Relaxed structures from a DFT study of these cases:
- tetrakis(dimethylamido)hafnium adsorbed on a full inhibitor layer of pyridine (bound by pyridine → C5H4N* + ½ H2; 4.2 per nm²) on bare Pt(111)
- the reaction [C5H4N]* + Hf(NMe2)4 → NMe2* + [C5H4N]Hf(NMe2)3* (Hf(NMe2)4 = tetrakis(dimethylamido)hafnium) at a full inhibitor layer of pyridine (bound by pyridine → C5H4N* + ½ H2; 4.2 per nm²) on bare Pt(111)
- the reaction Hf(NMe2)4 → Hf(NMe2)3* + NMe2* (Hf(NMe2)4 = tetrakis(dimethylamido)hafnium) at a full inhibitor layer of pyridine (bound by pyridine → C5H4N* + ½ H2; 4.2 per nm²) on bare Pt(111)
- the reaction Hf(NMe2)4 → C8H23HfN4* + H* (by C-H scission; Hf(NMe2)4 = tetrakis(dimethylamido)hafnium) at a full inhibitor layer of pyridine (bound by pyridine → C5H4N* + ½ H2; 4.2 per nm²) on bare Pt(111)
- tetrakis(dimethylamido)hafnium adsorbed on a full inhibitor layer of pyridine (bound by pyridine → C5H4N* + ½ H2; 4.2 per nm²), less one molecule per cell, on bare Pt(111)
- the reaction Hf(NMe2)4 → C8H23HfN4* + H* (by C-H scission; Hf(NMe2)4 = tetrakis(dimethylamido)hafnium) at a full inhibitor layer of pyridine (bound by pyridine → C5H4N* + ½ H2; 4.2 per nm²), less one molecule per cell, on bare Pt(111)
- the reaction Hf(NMe2)4 → Hf(NMe2)3* + NMe2* (Hf(NMe2)4 = tetrakis(dimethylamido)hafnium) at a full inhibitor layer of pyridine (bound by pyridine → C5H4N* + ½ H2; 4.2 per nm²), less one molecule per cell, on bare Pt(111)

They can include metastable forms and reference structures, such as a clean host or a free molecule. Learned potentials proposed many of the starting structures, and made any amorphous part.

A slab (C43H52HfN11Pt100), relaxed in r2SCAN+rVV10 with the first 50 atoms held:
207
Lattice="13.878 0 0 -6.939 12.0187 0 0 0 32.5" pbc="T T F"
Pt 0 1.602 6
Pt 2.776 1.602 6
Pt 5.551 1.602 6
Pt 8.327 1.602 6
Pt 11.102 1.602 6
Pt -1.388 4.006 6
Pt 1.388 4.006 6
Pt 4.163 4.006 6
Pt 6.939 4.006 6
Pt 9.715 4.006 6
Pt -2.776 6.41 6
Pt 0 6.41 6
Pt 2.776 6.41 6
Pt 5.551 6.41 6
Pt 8.327 6.41 6
Pt -4.163 8.814 6
Pt -1.388 8.814 6
Pt 1.388 8.814 6
Pt 4.163 8.814 6
Pt 6.939 8.814 6
Pt -5.551 11.217 6
Pt -2.776 11.217 6
Pt 0 11.217 6
Pt 2.776 11.217 6
Pt 5.551 11.217 6
Pt 1.388 0.801 8.266
Pt 4.163 0.801 8.266
Pt 6.939 0.801 8.266
Pt 9.715 0.801 8.266
Pt 12.49 0.801 8.266
Pt 0 3.205 8.266
Pt 2.776 3.205 8.266
Pt 5.551 3.205 8.266
Pt 8.327 3.205 8.266
Pt 11.102 3.205 8.266
Pt -1.388 5.609 8.266
Pt 1.388 5.609 8.266
Pt 4.163 5.609 8.266
Pt 6.939 5.609 8.266
Pt 9.715 5.609 8.266
Pt -2.776 8.012 8.266
Pt 0 8.012 8.266
Pt 2.776 8.012 8.266
Pt 5.551 8.012 8.266
Pt 8.327 8.012 8.266
Pt -4.163 10.416 8.266
Pt -1.388 10.416 8.266
Pt 1.388 10.416 8.266
Pt 4.163 10.416 8.266
Pt 6.939 10.416 8.266
Pt 8.336 0.02 10.49
Pt 11.111 0.006 10.53
Pt 1.399 2.39 10.486
Pt 4.206 2.405 10.516
Pt 0.012 4.823 10.509
Pt 2.82 4.801 10.502
Pt 11.095 4.815 10.517
Pt 1.399 7.186 10.502
Pt 6.951 7.175 10.496
Pt -5.516 9.612 10.494
Pt -2.776 9.607 10.492
Pt 0.018 9.588 10.493
Pt 5.538 9.606 10.489
Pt -1.389 11.995 10.52
Pt 6.917 12 10.531
Pt 2.812 0.039 10.571
Pt 6.996 2.409 10.617
Pt 9.719 2.448 10.586
Pt 12.46 2.386 10.559
Pt 5.555 4.776 10.582
Pt 8.337 4.811 10.556
Pt -4.171 7.225 10.646
Pt -1.403 7.157 10.559
Pt 4.213 7.22 10.567
Pt 2.765 9.558 10.562
Pt 1.388 4.011 12.725
Pt -1.376 8.774 12.705
Pt 6.984 8.824 12.689
Pt 2.779 11.172 12.72
Pt 2.81 1.506 12.848
Pt 5.574 1.499 12.798
Pt 0.068 1.609 12.799
Pt -1.294 3.988 12.77
Pt 2.847 6.383 12.752
Pt -5.552 11.209 12.753
Pt 0.019 11.17 12.767
Pt 11.195 1.63 12.89
Pt 6.946 3.813 12.878
Pt 4.159 3.973 12.905
Pt 9.748 4.008 12.895
Pt -2.735 6.374 12.933
Pt 0.07 6.39 12.932
Pt 5.558 6.439 12.903
Pt 8.261 6.437 12.902
Pt -4.143 8.773 12.928
Pt 1.41 8.815 12.855
Pt -2.721 11.16 12.911
Pt 5.617 11.212 12.855
Pt 8.361 1.499 12.961
Pt 4.183 8.816 12.951
C 6.984 6.017 14.493
C 9.139 1.142 14.726
N 2.903 2.273 14.735
C 3.453 3.51 14.685
N 6.884 4.658 14.707
C 0.546 6.976 14.749
N 10.477 1.388 14.786
N 10.105 4.659 14.84
C -3.054 5.804 14.772
N 0.988 8.257 14.77
C 4.623 9.41 14.767
N -3.838 9.51 14.832
N 5.405 10.519 14.779
C -3.062 10.618 14.757
H 6.932 7.915 15.504
C 6.875 6.843 15.644
H 1.862 0.804 15.726
H 7.423 0.52 15.845
C 2.274 1.801 15.818
C 3.372 4.324 15.825
H 3.788 5.323 15.781
H 1.511 9.967 15.79
H 6.689 11.788 15.761
H 4.923 0.1 15.865
C 8.476 0.767 15.905
C 11.152 1.382 15.938
H 12.2 1.649 15.868
H 6.508 3.038 15.908
C 6.621 4.117 15.894
H 0.163 5.241 15.946
H -2.082 7.349 15.886
C 1.195 8.937 15.902
C 6.02 10.945 15.888
C -2.644 11.24 15.939
H 9.12 3.251 15.975
C 9.73 4.141 16.013
C 0.451 6.285 15.961
C -2.66 6.438 15.952
H 3.709 7.9 15.979
H 8.989 8.141 15.956
C 4.338 8.78 15.984
C -4.271 9.028 16.001
C 2.712 3.855 16.947
C 6.653 6.288 16.888
C 2.159 2.576 16.953
C 6.515 4.903 17.028
C 9.175 0.72 17.102
C 10.528 1.055 17.13
C 0.705 6.958 17.146
C 1.041 8.311 17.126
C 5.793 10.331 17.107
C 10.092 4.734 17.209
C -3.024 5.897 17.174
C 4.908 9.256 17.154
C -3.911 9.628 17.195
C -3.071 10.739 17.159
H 1.629 2.204 17.82
H 2.597 4.5 17.813
H 6.568 6.936 17.755
H -0.64 3.082 17.86
H 8.664 0.436 18.017
H 11.099 1.052 18.05
H 6.321 4.439 17.986
H 1.223 8.869 18.036
H 6.296 10.697 17.993
H 9.766 4.288 18.14
H -2.721 6.387 18.094
H 0.646 6.427 18.092
H 4.693 8.765 18.097
H -4.27 9.213 18.129
H -2.757 11.218 18.08
H -0.446 4.658 18.634
H 3.061 6.972 18.731
C -0.645 3.604 18.831
H 4.573 1.697 18.857
H 0.124 1.024 19.166
H -1.667 3.522 19.232
H 4.046 5.583 19.2
H 3.013 1.063 19.383
C 3.374 6.354 19.585
C 3.934 1.531 19.738
N 0.331 3.06 19.745
C 0.065 1.67 20.059
H 0.964 7.451 20.08
H 5.583 3.592 20.186
N 2.237 5.762 20.261
H 3.956 7 20.262
H 4.449 0.811 20.393
N 3.646 2.765 20.429
H 12.944 1.532 20.499
H 0.792 1.284 20.787
Hf 1.931 3.803 20.752
C 1.375 6.774 20.843
C 4.843 3.376 20.972
H 0.527 6.312 21.36
H 4.61 4.33 21.461
H 1.909 7.395 21.577
H 5.333 2.734 21.719
H -0.654 3.869 22.36
N 1.409 3.725 22.728
C 0.045 3.831 23.2
H 3.367 3.519 23.465
H -0.236 2.972 23.828
C 2.34 3.612 23.829
H -0.111 4.736 23.808
H 2.132 2.727 24.451
H 2.299 4.489 24.492

A slab (C43H52HfN11Pt100), relaxed in r2SCAN+rVV10 with the first 50 atoms held:
207
Lattice="13.878 0 0 -6.939 12.0187 0 0 0 32.5" pbc="T T F"
Pt 0 1.602 6
Pt 2.776 1.602 6
Pt 5.551 1.602 6
Pt 8.327 1.602 6
Pt 11.102 1.602 6
Pt -1.388 4.006 6
Pt 1.388 4.006 6
Pt 4.163 4.006 6
Pt 6.939 4.006 6
Pt 9.715 4.006 6
Pt -2.776 6.41 6
Pt 0 6.41 6
Pt 2.776 6.41 6
Pt 5.551 6.41 6
Pt 8.327 6.41 6
Pt -4.163 8.814 6
Pt -1.388 8.814 6
Pt 1.388 8.814 6
Pt 4.163 8.814 6
Pt 6.939 8.814 6
Pt -5.551 11.217 6
Pt -2.776 11.217 6
Pt 0 11.217 6
Pt 2.776 11.217 6
Pt 5.551 11.217 6
Pt 1.388 0.801 8.266
Pt 4.163 0.801 8.266
Pt 6.939 0.801 8.266
Pt 9.715 0.801 8.266
Pt 12.49 0.801 8.266
Pt 0 3.205 8.266
Pt 2.776 3.205 8.266
Pt 5.551 3.205 8.266
Pt 8.327 3.205 8.266
Pt 11.102 3.205 8.266
Pt -1.388 5.609 8.266
Pt 1.388 5.609 8.266
Pt 4.163 5.609 8.266
Pt 6.939 5.609 8.266
Pt 9.715 5.609 8.266
Pt -2.776 8.012 8.266
Pt 0 8.012 8.266
Pt 2.776 8.012 8.266
Pt 5.551 8.012 8.266
Pt 8.327 8.012 8.266
Pt -4.163 10.416 8.266
Pt -1.388 10.416 8.266
Pt 1.388 10.416 8.266
Pt 4.163 10.416 8.266
Pt 6.939 10.416 8.266
Pt 8.338 0.018 10.491
Pt 11.114 0.005 10.53
Pt 1.401 2.39 10.486
Pt 4.206 2.405 10.517
Pt 0.014 4.823 10.508
Pt 2.822 4.801 10.503
Pt 11.095 4.815 10.518
Pt 1.4 7.185 10.504
Pt 6.952 7.174 10.498
Pt -5.516 9.611 10.494
Pt -2.774 9.608 10.492
Pt 0.02 9.587 10.493
Pt 5.54 9.606 10.49
Pt -1.388 11.996 10.519
Pt 6.918 12 10.531
Pt 2.813 0.038 10.571
Pt 6.997 2.407 10.617
Pt 9.719 2.446 10.585
Pt 12.462 2.387 10.556
Pt 5.557 4.776 10.583
Pt 8.338 4.81 10.556
Pt -4.169 7.225 10.647
Pt -1.401 7.158 10.559
Pt 4.215 7.22 10.565
Pt 2.767 9.557 10.563
Pt 1.39 4.012 12.725
Pt -1.373 8.774 12.705
Pt 6.985 8.824 12.69
Pt 2.781 11.171 12.721
Pt 2.812 1.505 12.849
Pt 5.575 1.498 12.799
Pt 0.07 1.609 12.796
Pt -1.292 3.989 12.768
Pt 2.851 6.382 12.753
Pt -5.55 11.209 12.754
Pt 0.023 11.17 12.766
Pt 11.197 1.629 12.886
Pt 6.948 3.811 12.878
Pt 4.162 3.973 12.906
Pt 9.75 4.006 12.895
Pt -2.732 6.373 12.935
Pt 0.073 6.391 12.934
Pt 5.562 6.437 12.905
Pt 8.266 6.437 12.904
Pt -4.141 8.773 12.93
Pt 1.413 8.814 12.856
Pt -2.719 11.158 12.91
Pt 5.619 11.211 12.858
Pt 8.364 1.497 12.965
Pt 4.186 8.815 12.952
C 6.992 6.014 14.494
C 9.15 1.139 14.727
N 2.904 2.271 14.735
C 3.451 3.51 14.685
N 6.889 4.655 14.707
N 10.487 1.39 14.784
N 10.106 4.655 14.84
C -3.052 5.8 14.773
C 0.549 6.975 14.75
N 0.993 8.256 14.773
C 4.626 9.405 14.768
N -3.834 9.509 14.833
N 5.408 10.516 14.782
C -3.054 10.615 14.756
H 6.938 7.911 15.508
C 6.879 6.839 15.646
H 1.862 0.802 15.723
C 2.272 1.8 15.816
C 3.366 4.325 15.824
H 3.781 5.324 15.78
H 1.521 9.963 15.794
H 6.688 11.784 15.768
H 4.943 0.09 15.862
H 7.442 0.507 15.855
C 8.494 0.76 15.91
C 11.167 1.389 15.932
H 12.214 1.66 15.856
H 6.506 3.034 15.905
C 6.621 4.113 15.893
H 0.163 5.239 15.947
H -2.079 7.344 15.889
C 1.203 8.933 15.905
C 6.02 10.94 15.894
C -2.629 11.233 15.937
H 9.117 3.248 15.973
C 9.728 4.138 16.012
C 0.453 6.283 15.962
C -2.659 6.433 15.954
H 3.714 7.891 15.977
H 8.994 8.142 15.959
C 4.342 8.772 15.984
C -4.262 9.026 16.003
C 2.149 2.577 16.949
C 2.702 3.857 16.945
C 6.654 6.283 16.889
C 6.513 4.897 17.027
C 9.2 0.715 17.104
C 10.55 1.059 17.126
C 0.71 6.954 17.148
C 1.049 8.307 17.129
C 5.792 10.324 17.111
C 10.087 4.731 17.209
C -3.026 5.892 17.175
C 4.908 9.249 17.155
C -3.893 9.622 17.197
C -3.049 10.73 17.158
H 1.615 2.207 17.814
H -0.647 3.158 17.827
H 2.581 4.502 17.81
H 6.567 6.929 17.756
H 8.696 0.424 18.019
H 11.125 1.059 18.044
H 6.315 4.433 17.985
H 1.232 8.863 18.04
H 6.293 10.689 17.999
H 9.759 4.286 18.139
H -2.724 6.382 18.096
H 0.651 6.422 18.092
H 4.692 8.755 18.098
H -4.248 9.206 18.131
H -2.725 11.202 18.079
H -0.463 4.691 18.687
H 4.589 1.69 18.843
C -0.665 3.627 18.824
H 3.036 6.956 18.796
H 0.058 1.034 19.05
H -1.692 3.524 19.207
H 3.023 1.025 19.309
H 4.016 5.559 19.253
C 3.338 6.322 19.643
C 3.927 1.494 19.701
N 0.299 3.035 19.722
C 0.013 1.637 19.973
H 0.921 7.408 20.12
H 5.525 3.596 20.237
N 2.192 5.717 20.291
H 3.909 6.957 20.34
H 4.433 0.766 20.354
H 12.89 1.494 20.409
N 3.606 2.707 20.413
H 0.736 1.206 20.678
Hf 1.9 3.747 20.752
C 1.32 6.717 20.877
C 4.778 3.327 20.999
H 0.464 6.246 21.372
H 4.51 4.254 21.525
H 1.842 7.325 21.632
H 5.271 2.669 21.73
H -0.637 4.027 22.343
N 1.383 3.592 22.724
C 0.03 3.825 23.185
H 3.279 3.072 23.464
H -0.372 2.951 23.721
C 2.264 3.26 23.822
H -0.029 4.681 23.875
H 1.928 2.356 24.352
H 2.315 4.069 24.567

A slab (C43H52HfN11Pt100), relaxed in r2SCAN+rVV10 with the first 50 atoms held:
207
Lattice="13.878 0 0 -6.939 12.0187 0 0 0 32.5" pbc="T T F"
Pt 0 1.602 6
Pt 2.776 1.602 6
Pt 5.551 1.602 6
Pt 8.327 1.602 6
Pt 11.102 1.602 6
Pt -1.388 4.006 6
Pt 1.388 4.006 6
Pt 4.163 4.006 6
Pt 6.939 4.006 6
Pt 9.715 4.006 6
Pt -2.776 6.41 6
Pt 0 6.41 6
Pt 2.776 6.41 6
Pt 5.551 6.41 6
Pt 8.327 6.41 6
Pt -4.163 8.814 6
Pt -1.388 8.814 6
Pt 1.388 8.814 6
Pt 4.163 8.814 6
Pt 6.939 8.814 6
Pt -5.551 11.217 6
Pt -2.776 11.217 6
Pt 0 11.217 6
Pt 2.776 11.217 6
Pt 5.551 11.217 6
Pt 1.388 0.801 8.266
Pt 4.163 0.801 8.266
Pt 6.939 0.801 8.266
Pt 9.715 0.801 8.266
Pt 12.49 0.801 8.266
Pt 0 3.205 8.266
Pt 2.776 3.205 8.266
Pt 5.551 3.205 8.266
Pt 8.327 3.205 8.266
Pt 11.102 3.205 8.266
Pt -1.388 5.609 8.266
Pt 1.388 5.609 8.266
Pt 4.163 5.609 8.266
Pt 6.939 5.609 8.266
Pt 9.715 5.609 8.266
Pt -2.776 8.012 8.266
Pt 0 8.012 8.266
Pt 2.776 8.012 8.266
Pt 5.551 8.012 8.266
Pt 8.327 8.012 8.266
Pt -4.163 10.416 8.266
Pt -1.388 10.416 8.266
Pt 1.388 10.416 8.266
Pt 4.163 10.416 8.266
Pt 6.939 10.416 8.266
Pt 1.379 2.379 10.5
Pt 4.178 2.391 10.507
Pt -2.755 4.796 10.508
Pt 0.027 4.821 10.488
Pt 2.824 4.802 10.487
Pt 5.57 4.779 10.542
Pt 8.357 4.798 10.533
Pt 1.418 7.21 10.495
Pt 4.222 7.233 10.538
Pt 6.972 7.189 10.48
Pt -5.507 9.646 10.497
Pt -2.77 9.595 10.516
Pt 0.01 9.578 10.518
Pt 5.544 9.621 10.491
Pt -1.384 12.008 10.468
Pt 1.403 12.014 10.504
Pt 4.172 11.993 10.549
Pt 2.748 0.051 10.644
Pt 12.486 2.34 10.564
Pt 7 2.411 10.583
Pt 9.742 2.417 10.583
Pt -4.14 7.209 10.61
Pt -1.383 7.165 10.58
Pt 2.761 9.607 10.614
Pt 6.931 11.964 10.683
Pt 1.429 4.005 12.711
Pt 2.877 6.385 12.726
Pt 6.978 8.825 12.656
Pt 5.563 1.529 12.765
Pt -1.252 3.982 12.756
Pt 4.214 4.011 12.837
Pt 8.299 6.412 12.85
Pt -1.382 8.735 12.803
Pt -2.738 11.202 12.797
Pt 0.004 11.184 12.769
Pt 8.337 1.511 12.916
Pt 0.118 1.63 12.898
Pt 11.306 1.638 12.884
Pt 6.975 3.815 12.863
Pt 9.761 3.944 12.854
Pt -2.714 6.331 12.934
Pt 0.095 6.381 12.882
Pt 5.6 6.432 12.871
Pt -4.141 8.739 12.87
Pt 1.443 8.801 12.893
Pt 4.207 8.81 12.891
Pt 2.742 11.213 12.881
Pt 2.828 1.563 12.954
Pt 5.648 11.214 12.96
Pt -5.487 11.199 13.055
H -1.366 10.328 13.676
C 7.011 6.04 14.449
C 9.361 0.536 14.459
N 10.548 1.207 14.723
C 3.666 3.658 14.674
N 6.941 4.682 14.699
C -2.909 5.619 14.743
C 0.698 6.82 14.696
C 4.58 9.282 14.742
N 3.015 2.479 14.815
N 10.132 4.553 14.792
N 1.106 8.113 14.8
N -4.496 9.284 14.795
C -5.137 10.482 14.839
N 5.179 10.494 14.859
H 7.037 7.963 15.423
H -2.065 11.711 15.369
H 0.684 11.713 15.405
C 8.567 0.191 15.596
C 6.992 6.894 15.588
H 0.438 4.971 15.742
H 4.332 5.435 15.66
H -3.824 7.59 15.721
H -1.714 9.557 15.671
C 3.808 4.498 15.789
C 0.693 6.018 15.844
H 3.866 7.56 15.783
H 9.05 3.195 15.875
C 9.746 4.016 15.947
C 6.794 4.172 15.918
C -2.349 6.083 15.936
H -1.655 6.907 15.887
C 4.309 8.54 15.894
C -4.258 8.56 15.888
H 1.913 1.208 15.968
C 10.958 1.503 15.951
C 2.447 2.14 15.976
H 11.893 2.052 16.013
H 6.706 3.09 15.965
C 1.369 8.681 15.979
H 1.679 9.719 15.957
H 5.889 11.998 16.043
C -5.489 10.967 16.102
C 5.448 11.015 16.054
H -6.049 11.883 16.159
C 5.07 0.01 16.4
H 5.834 0.792 16.383
C -1.441 9.721 16.715
H 4.15 0.429 16.811
C 8.989 0.512 16.865
C 6.895 6.367 16.857
C 3.263 4.13 17.005
C 6.785 4.984 17.041
C 10.216 1.156 17.072
C 2.551 2.935 17.102
C -2.719 5.515 17.147
C 0.974 6.591 17.075
C 4.604 9.07 17.14
C 10.227 4.486 17.16
C 1.283 7.946 17.154
C -4.574 9.021 17.153
C 5.166 10.337 17.229
N -1.428 10.907 17.241
H -1.144 8.87 17.32
C -5.196 10.258 17.258
H 8.34 0.281 17.705
H 6.892 7.037 17.711
H 3.372 4.785 17.864
H 2.072 2.624 18.023
H 6.693 4.549 18.027
H 0.943 5.981 17.973
H -4.372 8.388 18.007
H 4.39 8.494 18.036
H 10.574 1.421 18.058
H 5.566 2.609 18.112
H 9.889 4.029 18.081
H -2.287 5.884 18.073
H 1.486 8.434 18.097
H -5.494 10.655 18.224
H 5.393 10.801 18.181
H 4.461 1.458 18.847
H 8.004 2.557 18.852
C 5.353 2.069 19.042
Hf -0.96 11.332 19.333
H 2.016 11.319 19.34
N 6.475 1.245 19.475
H 2.455 9.629 19.508
H -2.607 9.021 19.659
C 7.657 2.03 19.751
H 5.073 2.803 19.81
H -4.226 9.631 19.978
C 1.862 10.435 19.963
H 8.47 1.394 20.105
N 0.454 10.08 20.058
C -3.189 9.661 20.334
N -2.673 11.016 20.343
H 0.783 8.014 20.359
H 7.457 2.784 20.525
H -4.527 11.965 20.689
C 0.286 8.87 20.838
H -0.768 8.621 20.959
H 2.288 10.64 20.955
H 3.845 0.896 21.132
C -3.513 11.908 21.112
H -3.162 9.205 21.335
H 0.721 8.98 21.841
H -3.612 11.565 22.151

A slab (C38H48HfN10Pt100), relaxed in r2SCAN+rVV10 with the first 50 atoms held:
197
Lattice="13.878 0 0 -6.939 12.0187 0 0 0 30" pbc="T T F"
Pt 0 1.602 6
Pt 2.776 1.602 6
Pt 5.551 1.602 6
Pt 8.327 1.602 6
Pt 11.102 1.602 6
Pt -1.388 4.006 6
Pt 1.388 4.006 6
Pt 4.163 4.006 6
Pt 6.939 4.006 6
Pt 9.715 4.006 6
Pt -2.776 6.41 6
Pt 0 6.41 6
Pt 2.776 6.41 6
Pt 5.551 6.41 6
Pt 8.327 6.41 6
Pt -4.163 8.814 6
Pt -1.388 8.814 6
Pt 1.388 8.814 6
Pt 4.163 8.814 6
Pt 6.939 8.814 6
Pt -5.551 11.217 6
Pt -2.776 11.217 6
Pt 0 11.217 6
Pt 2.776 11.217 6
Pt 5.551 11.217 6
Pt 1.388 0.801 8.266
Pt 4.163 0.801 8.266
Pt 6.939 0.801 8.266
Pt 9.715 0.801 8.266
Pt 12.49 0.801 8.266
Pt 0 3.205 8.266
Pt 2.776 3.205 8.266
Pt 5.551 3.205 8.266
Pt 8.327 3.205 8.266
Pt 11.102 3.205 8.266
Pt -1.388 5.609 8.266
Pt 1.388 5.609 8.266
Pt 4.163 5.609 8.266
Pt 6.939 5.609 8.266
Pt 9.715 5.609 8.266
Pt -2.776 8.012 8.266
Pt 0 8.012 8.266
Pt 2.776 8.012 8.266
Pt 5.551 8.012 8.266
Pt 8.327 8.012 8.266
Pt -4.163 10.416 8.266
Pt -1.388 10.416 8.266
Pt 1.388 10.416 8.266
Pt 4.163 10.416 8.266
Pt 6.939 10.416 8.266
Pt 8.333 0.009 10.488
Pt 11.13 -0.001 10.541
Pt 1.394 2.398 10.517
Pt 4.189 2.412 10.518
Pt 9.727 2.394 10.517
Pt -2.765 4.805 10.487
Pt 0.02 4.83 10.539
Pt 2.811 4.797 10.516
Pt 8.326 4.822 10.516
Pt -1.372 7.172 10.512
Pt 1.414 7.181 10.518
Pt 6.942 7.184 10.513
Pt -5.518 9.629 10.506
Pt -2.777 9.617 10.483
Pt 0.027 9.592 10.488
Pt 5.546 9.61 10.493
Pt -1.397 12.005 10.51
Pt 6.929 12.009 10.549
Pt 2.806 0.05 10.598
Pt 6.988 2.425 10.596
Pt 12.472 2.385 10.58
Pt 5.549 4.784 10.578
Pt 4.218 7.208 10.582
Pt 9.696 7.231 10.588
Pt 2.776 9.55 10.554
Pt 9.759 4.026 12.73
Pt -1.388 8.76 12.679
Pt 6.991 8.829 12.695
Pt 0.024 11.171 12.747
Pt 2.785 11.175 12.708
Pt 5.587 1.514 12.766
Pt 0.059 1.627 12.832
Pt -1.344 4.024 12.809
Pt 1.37 4.023 12.772
Pt -2.765 6.369 12.798
Pt 2.832 6.379 12.772
Pt 1.431 8.806 12.846
Pt -5.544 11.221 12.79
Pt 2.817 1.529 12.901
Pt 8.364 1.519 12.908
Pt 11.168 1.648 12.91
Pt 6.983 3.836 12.878
Pt 4.155 3.997 12.895
Pt 5.6 6.423 12.924
Pt 8.336 6.426 12.913
Pt -4.14 8.773 12.9
Pt 4.196 8.804 12.937
Pt -2.716 11.156 12.916
Pt 5.614 11.224 12.876
Pt 0.029 6.405 12.987
C 6.978 6.039 14.483
C 9.058 1.271 14.72
C 3.718 3.459 14.728
N 7.026 4.681 14.718
C -2.902 10.47 14.741
N 10.396 1.458 14.803
N 3.169 2.223 14.799
C 0.267 7.181 14.784
N 0.919 8.367 14.761
N -3.726 9.398 14.814
C 4.594 9.402 14.758
N 5.372 10.512 14.79
H 6.876 7.952 15.47
H 11.128 4.119 15.551
H -2.881 5.877 15.586
C 6.937 6.882 15.628
H 0.278 2.159 15.72
H 1.6 10.071 15.697
H 7.284 0.75 15.794
H -1.634 11.79 15.841
H 6.62 11.786 15.81
H 2.584 0.59 15.902
C 8.346 0.944 15.88
H 12.108 1.588 15.933
C 4.019 4.135 15.914
C 7.07 4.152 15.936
H 9.581 4.881 15.931
H 4.388 5.151 15.857
H 3.642 7.888 15.936
H 9.132 8 15.932
C 1.089 9.127 15.85
C 5.952 10.939 15.917
C -2.333 10.968 15.916
C 11.046 1.403 15.969
C 3.03 1.574 15.958
H 7.117 3.072 15.986
H -0.513 3.7 15.953
C -0.198 6.707 16.014
C 4.276 8.765 15.963
C -4.093 8.862 15.982
C 10.665 4.952 16.089
H -0.721 5.763 16.051
C 0.175 2.995 16.435
H 1.156 3.486 16.495
C 6.969 6.339 16.896
C 9.009 0.872 17.095
C 10.379 1.121 17.148
C 3.45 2.15 17.144
C 3.916 3.462 17.121
C 7.054 4.953 17.066
C 0.628 8.7 17.08
C 4.819 9.236 17.148
C 5.697 10.318 17.126
C -2.719 10.44 17.137
C -0.018 7.468 17.159
C -3.636 9.394 17.176
N 11.007 4.932 17.495
H 0.572 0.664 17.631
N -0.35 2.565 17.721
H -2.898 7.022 17.826
H 6.932 6.997 17.759
H 8.461 0.628 17.999
H 4.208 3.956 18.041
H 7.098 4.496 18.047
H 0.775 9.325 17.952
H 6.168 10.688 18.027
H 10.932 1.088 18.078
H 3.376 1.588 18.065
H 9.419 6.21 18.062
H -0.39 7.088 18.105
H 4.584 8.739 18.083
H -3.975 8.969 18.111
H -2.309 10.844 18.057
C -3.373 6.102 18.19
C 0.352 1.471 18.345
H 1.409 4.458 18.637
Hf -1.613 3.841 18.652
H 1.313 1.779 18.779
H -0.253 1.046 19.152
H 9.26 3.306 19.324
H -3.181 6.036 19.269
H 1.483 6.093 19.303
C 1.123 5.068 19.496
N -0.309 5.031 19.706
N 11.163 2.932 20.112
H 9.384 1.789 20.231
C 9.723 2.838 20.195
H 1.673 4.699 20.378
H -0.484 6.944 20.618
C -0.693 5.878 20.813
H -1.76 5.78 21.033
H 9.333 3.328 21.102
C 11.813 2.304 21.242
H -0.98 2.442 21.191
H 11.613 1.221 21.287
H -0.146 5.613 21.732
H 11.474 2.733 22.198
